First-principles data

1. monoclinic Cs2TlSn2 [#15]: DFT-PBE formation energy -0.2 eV per atom
2. RbKVO3 [Cmcm]: DFT-r2SCAN (remark: the magnetic order is undecided) net magnetic moment 0.2 μB per atom
3. triclinic Lu4B2O9 [#1]: PBE0 volume 12 Å³ per atom
4. orthorhombic Ac3O4(N3) [#65]: r²SCANh theoretical least direct gap 4.13 eV, density 7.18 g/cm³
5. rhombohedral Li6OsO6 [#148]: DFT-r2SCAN volume 9 Å³ per atom
6. Mn2Ni4AlGe [R-3m]: DFT-r2SCAN density 7.70 g/cm³, energy above competing phases 8 meV/atom, cohesive energy 4.46 eV/atom, states at Fermi level 0.56 per eV per atom
7. rhombohedral Ba4Mn2TiSiO12 [#166]: DFT-r2SCAN volume 13 Å³ per atom
8. monoclinic NaLiTiO3 [#5]: DFT-HSE06 formation energy -2.6 eV per atom
9. trigonal Mn3Nb6O11 [#164]: r²SCAN+U theoretical band gap 0.6 eV
10. orthorhombic LaNiPt4 [#65]: DFT-r2SCAN net magnetic moment 0.2 μB per atom
11. SiP2O7 [R-3]: G0W0@r²SCAN least direct gap by G0W0 from r2SCAN 10.57 eV, excess of the least direct gap over the band gap by G0W0 from r2SCAN 0.55 eV
12. monoclinic NaCaLa2Sb3 [#9]: r²SCAN+rVV10 net magnetic moment 0.0 μB per atom
13. tetragonal TlSr2CoO5 [#123]: r²SCAN+U net magnetic moment 0.0 μB per atom
14. orthorhombic FeVO3(OH) [#31]: r²SCAN+U formation energy -1.9 eV per atom
15. NaLaAs2 [Cmcm]: DFT-PBE net magnetic moment 0.0 μB per atom
16. monoclinic Zn(OH)2 [#4]: r²SCAN+rVV10 density 3.94 g/cm³, cohesive energy 3.69 eV/atom [observed: Zn(OH)2 (orthorhombic, P212121): density 3.053 g/cm³ (298 K)]
17. monoclinic BiHgS2Br [#12]: DFT-r2SCAN net magnetic moment 0.0 μB per atom
18. monoclinic MgV2O6 [#12]: DFT-PBE formation energy -2.5 eV per atom
19. trigonal LiTiTe2 [#164]: DFT-r2SCAN (remark: the magnetic order is undecided) net magnetic moment 0.2 μB per atom
20. monoclinic AgBiSeBr2 [#12]: HSE06+D3 formation energy -0.5 eV per atom
21. LiFeCl4 [P-42c]: DFT-HSE06 theoretical band gap 3.7 eV
22. triclinic CuMnF6 [#2], element: Li: r²SCAN+U mean binding energy of Li in the voids 4.68 eV per atom, mean voltage on filling with Li 4.68 V, swelling on filling with Li 11.4 %, Li atoms taken up per formula unit 1, energy above rivals once filled with Li 38 meV per atom
23. orthorhombic ordered W0.25Mo0.75Si2 [#21]: DFT-r2SCAN formation energy -0.4 eV per atom
24. tetragonal CrCl [#119]: DFT-r2SCAN largest atomic moment 3.86 μB, magnetisation 0.00 T, lead of parallel spins over the best other order -202 meV per magnetic atom
25. cubic CaCdSn [#216]: DFT-r2SCAN density 5.36 g/cm³, cohesive energy 2.63 eV/atom, states at Fermi level 0.09 per eV per atom
26. tetragonal SrAg2SiS4 [#121]: DFT-HSE06 net magnetic moment 0.0 μB per atom
27. tetragonal UIr2AlSi [#129]: DFT-r2SCAN density 13.06 g/cm³, cohesive energy 6.53 eV/atom, states at Fermi level 0.681 per eV per atom
28. KCuTe [I4/mmm]: DFT-PBE theoretical least direct gap 0.75 eV
29. ReOCl3 [P21/c]: r²SCAN+rVV10 volume 22 Å³ per atom
30. orthorhombic KHgCd [#62]: DFT-r2SCAN net magnetic moment 0.0 μB per atom
31. hexagonal ZrNi5 [#191]: DFT-PBE largest atomic moment 0.29 μB, magnetisation 0.17 T, size of the spin polarisation at Fermi level 33 %, lead of parallel spins over the best other order 4 meV per magnetic atom
32. tetragonal ThAsTe [#129]: DFT-PBE volume 28 Å³ per atom